DFT results

TlY2O2 (I4/mmm) was studied in r²SCAN, where its formation energy from the elements equals -2.67 eV per atom.
Within r²SCAN, KTaP2O6(P2O7) (P212121) is found to have a formation energy from the elements of -2.50 eV per atom.
BaIn2Br4 (Pmmn) was studied in r2SCAN+rVV10, where its formation energy from the elements equals -1.47 eV per atom.
Within r²SCAN, Ac2MgHfO6 (P21/c) is found to have a formation energy from the elements of -3.62 eV per atom.